r2SCAN's bands with HSE06's correction to the gap (with spin-orbit coupling) gives MgCdSn2As4 (space group I-4) (temperature: 300, carriers: holes, doping: 19) a theoretical Eg (with SOC) of 0.76 eV. r2SCANh gives Cu16Si8TeSe16S7 (space group Pm) a theoretical Eg (with SOC) of 1.75 eV, a volumetric mass density of 4.98 g cm⁻³ and a formation energy with respect to competing phases of 28 meV atom⁻¹.